crystal & space group & case & theory & remark & lowest optical-branch frequency at the BZ center (negative for an imaginary mode) [cm-1] \\
\hline
BaPtF6 & R-3m & - & SevenNet-l3i5 (machine-learned potential) & - & -27.42 \\
Ba$_{10}$LaEu & No. 139 & - & MACE-MPA-0 (machine-learned potential) & - & 13.40 \\
Fe$_{3}$Si$_{4}$ & No. 139 & - & DFT (r2SCAN) & - & 74.22 \\
Ba2Au & P-3m1 & - & PET-OMat-S (machine-learned potential) & - & 57.82 \\
MgCdInBi & No. 47 & -0.8% uniaxial strain along [001] & MACE-MPA-0 (machine-learned potential) & doubtful: it relaxed to a cell whose proportions differ from the given one's by over 8% & 25.07 \\
C$_{2}$BrNO & No. 2 & at 4.5 GPa & SevenNet-l3i5+D3(BJ) (machine-learned potential) & - & 46.55 \\
BaZn$_{2}$Ni & No. 166 & - & hybrid DFT (HSE06) & - & 45.95 \\
Sr$_{2}$CoCu & No. 160 & - & DFT (r2SCAN) & doubtful: the cell isn't fully relaxed & -173.0 \\